Simulation summary

BaZrO2Cl2 in P4mm, tetragonal was studied in GGA-PBEsol, where its formation energy equals -2.7 eV per atom.

Ba2InSbSe5 in Cmc21 was studied in MACE-MPA-0 (machine-learned potential), where its formation energy equals -1.2 eV per atom.

Ag2PbGeO4 in Ama2, orthorhombic was studied in GGA-PBEsol, where its formation energy equals -0.9 eV per atom.

scandium aluminate in I4/mcm, tetragonal was studied in MACE-MPA-0 (machine-learned potential), where its formation energy equals -3.2 eV per atom.

Within rev-vdW-DF2, PbSnO2 in P4mm, tetragonal is found to have a formation energy of -1.4 eV per atom.

Within PBE+D3(BJ), Zr4S5Se3 in Pm, monoclinic is found to have a formation energy of -1.6 eV per atom.

Pd2Ag7Cu3Sn4 in Pm, monoclinic was studied in GGA-PBEsol, where its formation energy equals -0.1 eV per atom.

Mg2Zn3O5 in I-4m2 was studied in TPSS (remark: doubtful: it includes the strain energy of another functional's geometry), where its formation energy equals -1.9 eV per atom.